Simulation summary

Calculations on the initial uptake of MoCl5 after the inhibitor trimethoxy(phenyl)silane (100 Pa; a layer with a one-molecule gap in each cell wherever it stays) on clean Mo(110) vs. amorphous SiO$_{2}$ with 4.1 OH/nm² (p$_{precursor}$ = 10 Pa) with transition-state theory on optB88-vdW//r2SCAN+rVV10 (no better than guessing on published processes) (remark: r2SCAN+rVV10 missed its lab check on sticking probabilities; first steps on ideal surfaces, not a film's selectivity; one patch of a glass that a learned potential made; the slab has a lower form; this approach missed its lab check on selectivity; uptake on Mo(110) may be too high; uptake on SiO2 may be too low) yield a log10 of the Mo(110)/SiO$_{2}$ uptake rate ratio at 250 °C of 3.1.